Computed values

When the vacancy–lithium complex (V_{Zn}–Li_{Zn}) in ZnO (zinc(II) oxide) (charge -1, spin 1, about C1 symmetry, nucleus: Zn with 4 O at 1.90 to 2.02 Å, 3.92 Å from the atom with the most spin) is calculated with DD-PBE0 on HSE06 geometries, the eQV_zz/h (⁶⁷Zn) is 21.1 MHz and the spin density integrated over the atom's Voronoi cell is 0.006 electrons.
We ran HSE06 hybrid DFT on sodium on the indium site in ZnInGaO4 (IGZO) [#160] (ordered approximant, zero net defect charge) and found that its distance between Na and its 6th closest O neighbour is 2.43 Å and its spring constant along the line from sodium to the 6th closest oxygen atom is 0.3 eV/Å².
We ran PW6B95-D3(BJ)//ωB97X-D3(BJ) on the gas-phase silylation Rh(Me-amd)(CO)2 + SiH4 → Rh(SiH3)(CO)2 + HMe-amd (HMe-amd: N,N'-dimethylacetamidine, Me-amd: N,N'-dimethylacetamidinate) (remark: not checked against measurements; DFT didn't confirm the whole path; the saddle lies below the separated products; part of the path wasn't followed, so the barrier may be higher) and found that its enthalpy of the singlet transition state relative to the separated reactants at 298 K is 63.1 kJ/mol.
We ran r²SCAN+rVV10//rev-vdW-DF2 on H2O adsorbed on Ru(0001) with a precoverage of 6.9 CH3 nm⁻² (A = 1.02 nm²) (remark: the same calculation in rev-vdW-DF2 missed its lab check on clean surfaces) and found that its adsorption energy E_ads (negative = bound) is -0.49 eV and its coverage-induced change in adsorption energy from the clean surface (positive if weaker) is 0.26 eV.
We ran harmonic transition-state theory on RPBE//rev-vdW-DF2 on loss of one N(CH3)2 ligand from adsorbed Al(N(CH3)2)3 to give adsorbed Al(N(CH3)2)2 and adsorbed N(CH3)2 on Al/Ni-terminated NiAl(110) carrying 3.7 PF3 per nm² (A = 1.64 nm²) (remark: may be too fast, as any rise to the separated fragments isn't counted) and found that its log10 of the probability of reaction per impinging gas molecule at 300 °C, provided the layer does not block it is -34.8.
When iron in an interstitial position in monoclinic hafnium dioxide (spin magnetic moments of 4 and 3 μB in charge states +2 and +1, respectively) is calculated with r2SCAN meta-GGA (remark: the spin is unsure; a lower electronic state was found; the host also self-traps holes; such values missed their lab check), the emission FWHM at 0 K for hole capture in charge state +1 is 0.49 eV.
We ran r²SCAN on r²SCAN+rVV10 geometries on a surface Al atom (bonded to F and 3 O; 1.6 Å below the adsorbate-free surface's top heavy atom) beside intact adsorbed AlMe2(OiPr) on amorphous Al2O3 bearing 7.2 fluorine atoms per square nanometer (adsorption density 0.90 nm⁻²) (remark: one small patch, and a learned potential made the glass; the surface is metastable, as it has a lower form; a bond of the surface opens) and found that its Bader charge on Al in the ground state is 2.49 e and its QTAIM charge of Al in the presence of the core hole, including the hole's charge is 2.96 e.
We ran HSE06-D3(BJ)//r²SCAN+rVV10 with a ωB97M-V cluster correction on the reaction SiH2(NEt2)2 → SiH2(NEt2)* + NEt2* (dissociative adsorption) on bare siloxane-terminated α-quartz SiO2(0001) (simulation cell of area 1.44 nm²) (remark: r2SCAN+rVV10 missed its lab check on barriers; another bond may react more easily; may be largely strain; the saddle may be that of another motion) and found that its ΔE‡_rev is 0.00 eV.
When the band of the symmetric C-H stretch of CH2 bonded to C and N (mixed with the symmetric C-H stretch of CH3 bonded to N; one mode per cell) at the reacting site before the step N-Hf(NH2)(NEtMe)2* + NH3 → N-Hf(NH2)2(NEtMe)* + HNEtMe (earlier: Hf(NEtMe)4 binds at N-H and loses NEtMe as HNEtMe, then NH3 replaces the grafted group's NEtMe with NH2, releasing HNEtMe) on β-Si3N4(0001) surface terminated with 6.0 NH2 and 6.0 NH per nm² (simulation cell of 1.5 nm²) is calculated with rev-vdW-DF2, the average length of the bonds undergoing the stretching vibration is 1.116 Å.
We ran HSE06 hybrid DFT on carbon on the oxygen site in hexagonal lanthanum(III) oxide (μ_tot(q = +1) = 1 μB, μ_tot(q = 0) = 2 μB, q = +1 in a metastable atomic configuration) (remark: one charge is never the lowest (negative U); a lower electronic state was found; such values missed their lab check) and found that its energy released on relaxing charge state +1 from the equilibrium geometry of charge state 0 to its own is 0.75 eV, its S (q = +1, from the q = 0 geometry) is 24, its effective vibrational energy ħΩ of the charge +1 state along the +1/0 configuration coordinate is 23 meV, its energy released on relaxing charge state 0 from the equilibrium geometry of charge state +1 to its own is 0.78 eV, its S (q = 0, from the q = +1 geometry) is 25 and its effective vibrational energy ħΩ of the charge 0 state along the +1/0 configuration coordinate is 24 meV.
When an O atom (bonded to 2 In and 2 Zn at 1.98 to 2.22 Å) (the higher in coupling of 2 such) in amorphous In-Zn oxide (In:Zn = 1:2) (defect-free, quenched sample 7) is calculated with HSE06 on r²SCAN geometries (remark: such values missed their lab check; a learned potential made the glass), the oxygen-17 quadrupolar coupling C_Q is 2.98 MHz.
When Ca on Ga's site in β-Ga2O3 [C2/m] (on the Ga site with 6 O neighbours at a mean 2.00 Å, net spin 1 μB at charge 0 and 0 μB at charge -1) is calculated with HISS (remark: the host also self-traps holes; such values missed their lab check), the photon energy of vertical emission on hole capture at charge -1, if radiative is 0.06 eV and the E_abs for hole photoemission to the valence band from q = 0 (vertical) is 2.90 eV.
When the gas-phase dissociative electron attachment e⁻ + La(SiMe3)Cl2 → La(SiMe3)Cl⁻ + Cl is calculated with B2GP-PLYP-D3(BJ)//ωB97X-D3(BJ) (remark: not checked against measurements), the thermochemical onset at 0 K is 4.31 eV.
We ran DFT (PBEsol) on perovskite KTaO3 ((110) film at +2% biaxial strain, space group Cmm2, pseudocubic axes a ≤ b, single domain at 0 K and fixed strain) (remark: the same calculation in r2SCAN+rVV10 missed its lab check; the cell is polar, so this may be a frozen ferroelectric's response; the soft mode is very sensitive to the pseudopotentials) and found that its average static dielectric constant is 182, its through-thickness static relative permittivity is 194, its static ε_r (E ∥ a) is 255, its static ε_r along b is 255 and its static relative permittivity along the c axis is 35.1.
We ran RPBE//rev-vdW-DF2 on BHF* → BF* + H* on Ir(100) (remark: not checked against measurements) and found that its reaction energy relative to isolated adsorbed species, without coadsorbate interactions is -1.68 eV.
We ran HSE06-D3(BJ)//r²SCAN+rVV10 on the etch step O3(g) → O (on 1 Se) + O2 (near the surface, with no covalent bond to it) (O3 breaking its O-O bond) on monolayer WSe2 (1.51 nm² cell) (remark: not checked against measurements; a spin crossing wasn't calculated) and found that its energy of the transition state relative to the isolated reactants is 0.71 eV.
When CH3CH(CH3)OH(ads) → CH3C(CH3)OH(ads) + H(ads) on MeCp-covered Rh(111) (1.9 MeCp/nm²) (A = 1.57 nm²) is calculated with harmonic transition-state theory on rev-vdW-DF2 (remark: this method missed its lab check on clean surfaces' barriers; may be too fast, as any rise to the separated fragments isn't counted), the log10 k_fwd (s⁻¹) at 200 °C is 6.1, the log10 k_fwd (s⁻¹) at 300 °C is 7.3 and the log10 k_fwd (s⁻¹) at 400 °C is 8.1.
When the reaction Ti* + 4 iPrOH(g) → Ti vacancy holding 4 H + Ti(OiPr)4(g) at a top Ti atom (originally bonded to 5 O) on bare rutile TiO2(110) (1.15 nm² cell) is calculated with rev-vdW-DF2//r²SCAN+rVV10 (remark: r2SCAN+rVV10 missed its lab check on which materials etch; sensitive to the slab's thickness), the overall ΔE per removed atom is -1.03 eV.
We ran LAK on r²SCAN geometries on an In atom (neighbours O at 2.12, 2.18, 2.21 and 2.31 Å; H at 1.74 Å; nearest metal Ga at 3.02 Å; 1.74 Å from the defect) at an O vacancy with one H 2.1 Å away (charge -1; as H on metal; the missing O was bonded to 2 In and 1 Ga; the metals nearest to the vacant site are Ga at 1.5 Å, In at 1.7 Å, In at 2.3 Å, Ga at 3.8 Å and In at 3.9 Å) in amorphous mixed oxide of indium, gallium and zinc in the atomic proportions 2:1:1 (remark: such values missed their lab check, which had only other elements; a learned potential made the glass; metals trap two of the electrons, and in HSE06 such forms are almost never as stable as charge +1) and found that its ¹¹⁵In NQCC (C_Q) is -393 MHz and its asymmetry parameter of the nuclear quadrupole interaction is 0.32.
We ran RPBE//r²SCAN+rVV10 on the reaction SiH2Cl2(g) → SiHCl2* + H* (dissociative adsorption; SiHCl2 goes to the Sn atom and H to the Ge atom) at the two atoms of one dimer (bare Ge and bare Sn) on otherwise H-covered Ge(001)-2×1 (2.56 nm² cell) (remark: not checked against measurements) and found that its energy of adsorption before reaction, with negative values for bound states is 0.22 eV and its product energy referenced to the separated reactants, at the energetically preferred site found is -0.40 eV.
When an O vacancy with added 2 H near the interface of HfO2 on Ge(001) (0.4 Å into the amorphous HfO2 from interface 1, the upper (001) face of Ge against HfO2) is calculated with r2SCAN meta-GGA (remark: one site in one model; the passivant doesn't stay bonded at the defect; not checked against measurements), the binding energy (positive if bound) relative to 2 separate atoms of interstitial H 1.4 Å into the amorphous HfO2 (Fermi level at the VBM of Ge) is -0.25 eV and the binding energy (positive if bound) relative to 2 separate atoms of interstitial H 1.4 Å into the amorphous HfO2 (Fermi level at mid-gap of Ge) is -0.25 eV.
We ran DFT-LDA on Na/F co-doped SrHfO3 perovskite (1 Na replacing Sr and 1 F replacing O per 8 f.u.) (lowest-energy config. found, stress = 0, SG Pm, pseudocubic a ≤ b ≤ c, single domain, 0 K, const. strain) (remark: the same calculation in r2SCAN+rVV10 missed its lab check) and found that its average static dielectric constant is 26.6, its static ε_r (E ∥ a) is 27.8, its static ε_r along b is 26.5 and its static relative permittivity along the c axis is 25.5.
When the oxygen–beryllium complex (O_{C}–Be_{C}) in diamond (carbon) (charge-state-specific ground-state geometry) is calculated with HSE06 hybrid DFT, the defect relaxation volume in charge state -1 at E_F = E_VBM is 5.5 Å³, the relaxation volume in charge state -1 with the Fermi level at the conduction band minimum is 4.7 Å³, the (dE_f/dε_∥)_min over orientations, (001) biaxial strain, tension positive, q = -1, E_F = E_VBM is -319 meV/%, the upper bound over defect orientations of the formation energy change per unit tensile biaxial strain in the (001) plane, charge -1, Fermi level at VBM is -217 meV/%, the rate of change of the formation energy with uniaxial-stress tensile strain along [110], q = -1, Fermi energy at the valence band edge, lowest value over orientations is -251 meV/% and the strain coefficient of the formation energy (tension positive) for uniaxial loading along [110] with free lateral relaxation, most positive over orientations, charge -1, Fermi level at E_V is -64 meV/%.
We ran TASK on r²SCAN+rVV10 geometries on a short-circuited TiN(111)/Hf0.5Zr0.5O2(001)/TiN(111) capacitor with a polar Pca2_1 film and Ti-terminated electrodes (8 cation planes thick, ordered alloy, rock-salt TiN strained to fit the film, abrupt single-domain model, polarization counted from cubic fluorite, with Nb in place of the metal of the electrode's first plane at its top interface) (remark: not checked against measurements) and found that its difference in average electron barrier height of the two interfaces (polarization up minus down) is 0.84 eV.